Computed values

polar orthorhombic (Pca21) ZrO2 with Ga on 6.25% of the cation sites and compensating vacancies on 1.56% of the O sites, (111) growth plane, +1% biaxial strain, disorder represented by a single quasi-random Zr30Ga2O63 supercell by r2SCAN+rVV10 => average Born effective charge of Ga 3.50 e, average Born effective charge of Zr 5.34 e, average Born effective charge of O -2.65 e
Sc-doped wurtzite GaN with Sc on 8.33% of cation sites, (0001) growth plane, -1% biaxial strain, disorder represented by a single quasi-random Ga44Sc4N48 supercell by r2SCAN+rVV10 => mean Born effective charge of Ga, ⊥ c 2.64 e, mean Z*33 of Ga (3 ∥ c) 2.77 e, mean Born effective charge of Sc, ⊥ c 3.01 e, mean Z*33 of Sc (3 ∥ c) 3.20 e, mean Born effective charge of N, ⊥ c -2.67 e, mean Z*33 of N (3 ∥ c) -2.81 e
polar orthorhombic (Pca21) Hf0.5Zr0.5O2 with Ga on 6.25% of the cation sites and compensating vacancies on 1.56% of the O sites, (111) growth plane, -1% biaxial strain, disorder represented by a single quasi-random Hf15Zr15Ga2O63 supercell by r2SCAN+rVV10 => average Born effective charge of Ga 3.49 e, average Born effective charge of Hf 5.21 e, average Born effective charge of Zr 5.30 e, average Born effective charge of O -2.61 e